Calculated properties

harmonic transition-state theory on rev-vdW-DF2 run on reaction Mo(PhMe)2* → Mo(PhMe)* + PhMe* on Mo(110) precovered with 9.1 NH per nm², 1.75 nm² surface supercell (remark: this method missed its lab check on clean surfaces' barriers; the layer has a lower arrangement that the search missed; the path may rise further; only an estimate, as no saddle converged; may be too fast, as any rise to the separated fragments isn't counted) finished: log10 of the forward rate constant in s⁻¹ (200 °C) = 5.4, log10 of the forward rate constant in s⁻¹ (300 °C) = 6.7, log10 of the forward rate constant in s⁻¹ (400 °C) = 7.5
harmonic transition-state theory on optB88-vdW//rev-vdW-DF2 run on the reaction NH* → H* + N* on Ru(10-15) precovered with 8.9 NH per nm², 1.35 nm² cell (remark: the same calculation in rev-vdW-DF2 missed its lab check on clean surfaces' barriers; the layer rearranges into a higher form than its reference, and a lower one may exist) finished: log10 of the forward rate constant in s⁻¹ (200 °C) = 4.6, log10 of the forward rate constant in s⁻¹ (300 °C) = 6.2, log10 of the forward rate constant in s⁻¹ (400 °C) = 7.3, log10 of the backward rate constant in s⁻¹ (300 °C, per site at unit coverages) = 5.5
harmonic transition-state theory on r2SCAN+rVV10//rev-vdW-DF2 run on dissociation of adsorbed Rh(CH₂CHCH₂)₃ to adsorbed Rh(CH₂CHCH₂)₂ and CH₂CHCH₂ on the Rh(211) surface with CO preadsorbed at a coverage of 7.3 nm⁻², 1.78 nm² surface supercell (remark: the same calculation in rev-vdW-DF2 missed its lab check on clean surfaces' barriers; an adsorbed state may be short-lived; the slab's lower magnetic state isn't used; may be too fast, as any rise to the separated fragments isn't counted) finished: log10 of the forward rate constant in s⁻¹ (200 °C) = 12.5, log10 of the forward rate constant in s⁻¹ (300 °C) = 12.5, log10 of the forward rate constant in s⁻¹ (400 °C) = 12.5
harmonic transition-state theory on optB88-vdW//rev-vdW-DF2 run on dissociation of adsorbed C₂H₅ into adsorbed C₂H₄ and H on Ir(100) (remark: the same calculation in rev-vdW-DF2 missed its lab check on barriers) finished: log10 of the forward rate constant in s⁻¹ (200 °C) = 9.6, log10 of the forward rate constant in s⁻¹ (300 °C) = 10.1, log10 of the forward rate constant in s⁻¹ (400 °C) = 10.4, log10 of the backward rate constant in s⁻¹ (300 °C, per site at unit coverages) = 5.3